{"formula": "C12H14N2O7S", "sg": "P-1", "xc": "r²SCAN+rVV10", "⟨q_Bader⟩(C) [e]": 0.30, "⟨q_Bader⟩(H) [e]": 0.35, "⟨q_Bader⟩(O) [e]": -1.31, "⟨q_Bader⟩(N) [e]": -1.33, "⟨q_Bader⟩(S) [e]": 3.37}
{"formula": "Sr2PtCu3Sb4 (strontium platinum copper antimonide)", "sg": "P-4m2", "xc": "r2SCAN", "⟨q_Bader⟩(Sr) [e]": 1.43, "⟨q_Bader⟩(Pt) [e]": -1.04, "⟨q_Bader⟩(Cu) [e]": -0.14, "⟨q_Bader⟩(Sb) [e]": -0.35}
{"formula": "C37H18Cl12O6P2", "sg": "R3", "xc": "r²SCAN+rVV10", "⟨q_Bader⟩(C) [e]": 0.06, "⟨q_Bader⟩(H) [e]": 0.08, "⟨q_Bader⟩(P) [e]": 3.27, "⟨q_Bader⟩(O) [e]": -1.32, "⟨q_Bader⟩(Cl) [e]": -0.20}
{"formula": "La6SbP3S2", "sg": "C2/m", "xc": "r²SCAN+rVV10", "⟨q_Bader⟩(La) [e]": 1.65, "⟨q_Bader⟩(Sb) [e]": -1.58, "⟨q_Bader⟩(P) [e]": -1.81, "⟨q_Bader⟩(S) [e]": -1.46}
{"formula": "TiTcBe4 intermetallic", "sg": "F-43m", "xc": "r2SCAN", "⟨q_Bader⟩(Ti) [e]": 1.34, "⟨q_Bader⟩(Tc) [e]": -2.39}
{"formula": "K2LiIn3I6 (potassium lithium indium iodide)", "sg": "C2/m", "xc": "r²SCAN+rVV10", "⟨q_Bader⟩(K) [e]": 0.82, "⟨q_Bader⟩(Li) [e]": 0.92, "⟨q_Bader⟩(In) [e]": 0.63, "⟨q_Bader⟩(I) [e]": -0.74}
{"formula": "PbFePuO6 (lead iron plutonium oxide)", "sg": "P-31c", "xc": "r²SCAN+U", "⟨q_Bader⟩(Pb) [e]": 1.57, "⟨q_Bader⟩(Fe) [e]": 1.91, "⟨q_Bader⟩(Pu) [e]": 2.74, "⟨q_Bader⟩(O) [e]": -1.04}
{"formula": "Sc6C2AsSe3", "sg": "C2/m", "xc": "r2SCAN", "⟨q_Bader⟩(Sc) [e]": 1.71, "⟨q_Bader⟩(C) [e]": -2.24, "⟨q_Bader⟩(As) [e]": -1.70, "⟨q_Bader⟩(Se) [e]": -1.36}
{"formula": "Nb5W4 intermetallic", "sg": "I4/mmm", "xc": "r2SCAN", "⟨q_Bader⟩(Nb) [e]": 0.47, "⟨q_Bader⟩(W) [e]": -0.59}
{"formula": "W2MoSe2S4", "sg": "P3m1", "xc": "r²SCAN+rVV10", "⟨q_Bader⟩(W) [e]": 1.30, "⟨q_Bader⟩(Mo) [e]": 1.33, "⟨q_Bader⟩(Se) [e]": -0.56, "⟨q_Bader⟩(S) [e]": -0.70}
{"formula": "Bi2O3", "sg": "Pm", "xc": "r2SCAN", "⟨q_Bader⟩(Bi) [e]": 1.87, "⟨q_Bader⟩(O) [e]": -1.24}
{"formula": "CaYGa6 intermetallic", "sg": "Pmm2", "xc": "r2SCAN", "⟨q_Bader⟩(Ca) [e]": 1.33, "⟨q_Bader⟩(Y) [e]": 1.56, "⟨q_Bader⟩(Ga) [e]": -0.48}
{"formula": "Zr2Cu2Ga3 intermetallic", "sg": "Cmcm", "xc": "r2SCAN", "⟨q_Bader⟩(Zr) [e]": 1.50, "⟨q_Bader⟩(Cu) [e]": -0.45, "⟨q_Bader⟩(Ga) [e]": -0.70}
{"formula": "Sr2Ir3Zn2", "sg": "C2/m", "xc": "r2SCAN", "⟨q_Bader⟩(Sr) [e]": 1.32, "⟨q_Bader⟩(Ir) [e]": -1.02, "⟨q_Bader⟩(Zn) [e]": 0.21}
{"formula": "LiEuCo4P4 (lithium europium cobalt phosphide)", "sg": "P4/mmm", "xc": "r2SCAN", "⟨q_Bader⟩(Li) [e]": 0.89, "⟨q_Bader⟩(Eu) [e]": 1.38, "⟨q_Bader⟩(Co) [e]": 0.09, "⟨q_Bader⟩(P) [e]": -0.66}
{"formula": "BaPt(CN)4·4H2O", "sg": "C2/c", "xc": "r²SCAN+rVV10", "⟨q_Bader⟩(Ba) [e]": 1.71, "⟨q_Bader⟩(Pt) [e]": 0.65, "⟨q_Bader⟩(C) [e]": 0.88, "⟨q_Bader⟩(O) [e]": -1.24, "⟨q_Bader⟩(N) [e]": -1.47, "⟨q_Bader⟩(H) [e]": 0.62}
{"formula": "HfI4", "sg": "C2/c", "xc": "r²SCAN+rVV10", "⟨q_Bader⟩(Hf) [e]": 2.04, "⟨q_Bader⟩(I) [e]": -0.51}
{"formula": "C2HO2Br3", "sg": "C2/c", "xc": "r²SCAN+rVV10", "⟨q_Bader⟩(C) [e]": 0.88, "⟨q_Bader⟩(H) [e]": 0.66, "⟨q_Bader⟩(O) [e]": -1.23, "⟨q_Bader⟩(Br) [e]": 0.01}
{"formula": "C10H12F8", "sg": "P2_1/c", "xc": "r²SCAN+rVV10", "⟨q_Bader⟩(C) [e]": 0.48, "⟨q_Bader⟩(H) [e]": 0.05, "⟨q_Bader⟩(F) [e]": -0.68}
{"formula": "Sr4CoO6", "sg": "R-3c", "xc": "r²SCAN+U", "⟨q_Bader⟩(Sr) [e]": 1.56, "⟨q_Bader⟩(Co) [e]": 1.57, "⟨q_Bader⟩(O) [e]": -1.30}
{"formula": "Sr2RhAs2 (strontium rhodium arsenide)", "sg": "C2/m", "xc": "r²SCAN+rVV10", "⟨q_Bader⟩(Sr) [e]": 1.37, "⟨q_Bader⟩(Rh) [e]": -0.60, "⟨q_Bader⟩(As) [e]": -1.06}
{"formula": "MgNiCuZn intermetallic", "sg": "F-43m", "xc": "r2SCAN", "⟨q_Bader⟩(Mg) [e]": 1.58, "⟨q_Bader⟩(Ni) [e]": -0.82, "⟨q_Bader⟩(Cu) [e]": -0.65, "⟨q_Bader⟩(Zn) [e]": -0.12}
{"formula": "BaNiIO6", "sg": "P312", "xc": "r2SCAN", "⟨q_Bader⟩(Ba) [e]": 1.72, "⟨q_Bader⟩(Ni) [e]": 1.47, "⟨q_Bader⟩(I) [e]": 3.59, "⟨q_Bader⟩(O) [e]": -1.13}
{"formula": "Na2PbP2O7", "sg": "P-1", "xc": "r2SCAN", "⟨q_Bader⟩(Na) [e]": 0.90, "⟨q_Bader⟩(Pb) [e]": 1.49, "⟨q_Bader⟩(P) [e]": 3.85, "⟨q_Bader⟩(O) [e]": -1.57}